Computed values

r2SCAN meta-GGA gives FeMo₄Hf₉ (space group P6₃/mmc, No. 194) a net magnetization of 0.1 μB per atom.
r2SCAN meta-GGA gives Cu₃MgY₄ (space group Pmmm, No. 47) an Y-4d N(EF) per eV per Y atom of 0.86 and a Cu-3d N(EF) per eV per Cu atom of 0.090.
r2SCAN meta-GGA gives MnFe3 (space group P63/mmc) a Mn-3d N(EF) per eV per Mn atom of 0.29 and a Fe-3d N(EF) per eV per Fe atom of 0.86.
r2SCAN meta-GGA predicts that Y5Sc (space group Cm) has an incompressibility of 43 GPa.
r2SCAN meta-GGA predicts that SrCu4Bi (space group F-43m) has a reflectance (λ = 450 nm) of 59 %, a reflectance (λ = 550 nm) of 56 %, a reflectance (λ = 633 nm) of 53 % and a reflectance (λ = 650 nm) of 58 %.
r2SCAN meta-GGA predicts that AgTl₂LiF₈ (space group P-1, No. 2) has a principal component of the electric field gradient at the lithium site of -0.29 ×10²¹ V/m², a Li quadrupolar asymmetry parameter ηQ of 0.71, a Li NQCC (absolute value) of 0.285 MHz, a highest nuclear quadrupole resonance frequency of lithium of 0.154 MHz, a principal component of the electric field gradient at the thallium site of -11.1 ×10²¹ V/m² and a Tl quadrupolar asymmetry parameter ηQ of 0.94.
r2SCAN+rVV10 shifted to the HSE06 gap predicts that Bi4SnS7 (space group Cm) has a static index of refraction (electronic only) of 4.04, an electronic contribution to the dielectric constant of 16.3, a real refractive index (589 nm) of 4.70, a long-wavelength refractive-index anisotropy of 0.716, a birefringence at 589 nm of 0.852 and a lowest photon energy with direct absorption coefficient α_dir ≥ 1 μm⁻¹ of 0.83 eV.
r2SCAN meta-GGA predicts that Cu₂YSe₃ (space group C2/m, No. 12) has a ρλ figure of merit along the worst transport axis of 73.2 ×10⁻¹⁶ Ω m².
r2SCAN meta-GGA gives Ni₂Sc₅Sb (space group I4/mcm, No. 140) a Sb 5p orbital occupancy per atom of 4.1 and a normalized first moment of the occupied Sb 5p projected density of states about EF of -3.43 eV.
r2SCAN meta-GGA predicts that CuNi₂Cr (space group P4/mmm, No. 123) has a Re(ε) at 633 nm of -13 and an imaginary part of the dielectric function at 633 nm of 30.
r2SCAN meta-GGA gives cubic BAs an average Bader volume of B of 8.7 Å^3 and an average Bader volume of As of 18.6 Å^3.
r2SCAN meta-GGA predicts that NiTa₄As (space group I422, No. 97) has a Ta-5d N(EF) per eV per Ta atom of 0.57, a Ni-3d N(EF) per eV per Ni atom of 0.47, an As-4s N(EF) per eV per As atom of 0.008 and an As-4p N(EF) per eV per As atom of 0.049.
r2SCAN+U gives VZnTlF₆ (space group Imma, No. 74) a V/N of 15 Å³ per atom.
r2SCAN meta-GGA gives Rb₂Cu(H₂P₂O₇)₂·2H₂O (space group P-1, No. 2) a modulus of rigidity (G) of 11.0 GPa, an elastic modulus of 27.8 GPa, a Poisson's ratio (μ) of 0.26, a density ρ of 2.73 g/cc, a B of 17.0 GPa and a Ranganathan–Ostoja-Starzewski anisotropy index of 2.5.
r2SCAN meta-GGA gives ScHf2Zr5 (space group I4/mmm) a hyperbolic window width of 0.00 eV and an average imaginary part of the interband relative permittivity (800–2500 nm) of 35.
r2SCAN+U+rVV10 predicts that CdMnInCl5 (space group C2/c) has an energy above the ground-state hull of 62 meV per atom and a density ρ of 3.48 g/cc.
r2SCAN meta-GGA predicts that HgLiCsF₄ (space group P2₁/m, No. 11) has an electron band mass of 0.70 m₀.
r2SCAN+U predicts that SrCrO(AsO4) (space group C2/c) has an effective mass of holes in the c direction of 1.2 m₀ and a mh* normal to the bc plane of 22 m₀.
r2SCAN with spin–orbit coupling predicts that C₁₀H₁₈BrNO₄S (space group P2₁, No. 4) has a band gap Eg including spin-orbit coupling (r2SCAN) of 3.72 eV.
r2SCAN+rVV10 predicts that Sn₃PbBr₈ (space group R-3m, No. 166) has a Br 4p orbital occupancy per atom of 5.3 and a band center ε_4p − E_VBM of occupied Br states of -2.34 eV.
r2SCAN+rVV10 predicts that Pu₃ScK₄Te₈ (space group R-3m, No. 166) has a minimum Sc–Te interatomic distance of 3.00 Å, a minimum Pu–Te interatomic distance of 3.14 Å and a minimum K–Te interatomic distance of 3.46 Å.
HSE06 hybrid DFT gives Mo₂CeSbO₉ (space group C2/c, No. 15) a calculated band gap of 2.8 eV.
r2SCAN meta-GGA predicts that Sn₂InAu (space group Cmcm, No. 63) has an average Bader volume of Au of 25.6 Å^3, an average Bader volume of In of 25.4 Å^3 and an average Bader volume of Sn of 25.1 Å^3.
r2SCAN+rVV10 gives Sr4SbPO (space group I4mm) a Sb 5s orbital occupancy per atom of 1.8, a band center ε_5s − E_VBM of occupied Sb states of -7.92 eV, a Sb 5p orbital occupancy per atom of 5.0, a band center ε_5p − E_VBM of occupied Sb states of -1.04 eV, a P 3p orbital occupancy per atom of 4.9 and a band center ε_3p − E_VBM of occupied P states of -0.99 eV.
r2SCAN meta-GGA gives In₂ZnRhBa (space group P4/mmm, No. 123) a single-crystal elastic constant C11 of 170 GPa, a single-crystal elastic constant C12 of 16.2 GPa, a single-crystal elastic constant C13 of 16.3 GPa, a single-crystal elastic constant C33 of 139 GPa, a single-crystal elastic constant C44 of 19.1 GPa and a single-crystal elastic constant C66 of 12.3 GPa.
r2SCAN meta-GGA predicts that SrP₂O₆ (space group C2/c, No. 15) has a P 3p orbital occupancy per atom of 1.1, a band center ε_3p − E_VBM of occupied P states of -5.23 eV, an O 2p orbital occupancy per atom of 5.0 and a band center ε_2p − E_VBM of occupied O states of -2.46 eV.
r2SCAN meta-GGA gives SrRhAsF (space group P4/nmm) a rhodium site moment of 0.29 Bohr magnetons.
r2SCAN+rVV10 gives Tl5I2Br3 (space group C2/m) a single-crystal elastic constant C11 of 28.2 GPa, a single-crystal elastic constant C12 of 19.9 GPa, a single-crystal elastic constant C13 of 10.3 GPa, a single-crystal elastic constant C22 of 22.6 GPa, a single-crystal elastic constant C23 of 11.1 GPa and a single-crystal elastic constant C33 of 29.9 GPa.
r2SCAN+rVV10 gives Ba₄RbP₃O (space group I4/mcm, No. 140) an O 2p orbital occupancy per atom of 5.2 and a band center ε_2p − E_VBM of occupied O states of -2.95 eV.
r2SCAN meta-GGA predicts that Rh₄Ge₃P (space group Pm, No. 6) has a ρλ figure of merit along the worst transport axis of 73.9 ×10⁻¹⁶ Ω m².
r2SCAN meta-GGA gives Gd3Ag2Al7 (space group R-3m) a free-carrier plasma frequency of 3.67 eV, an RMS Fermi velocity of 5.52 ×10⁵ m/s, a product of electrical resistivity ρ and carrier mean free path λ of 21.8 ×10⁻¹⁶ Ω m², a smallest intraband plasma frequency of 3.22 eV, a maximum Drude plasma frequency of 3.88 eV and a resistivity–mean free path product along the best axis of 19.3 ×10⁻¹⁶ Ω m².
r2SCAN meta-GGA predicts that NiCo₃ (space group P4/mmm, No. 123) has a principal component of the electric field gradient at the nickel site of -0.67 ×10²¹ V/m², a Ni quadrupolar asymmetry parameter ηQ of 0.00, a Ni NQCC (absolute value) of 2.61 MHz and a highest nuclear quadrupole resonance frequency of nickel of 1.31 MHz.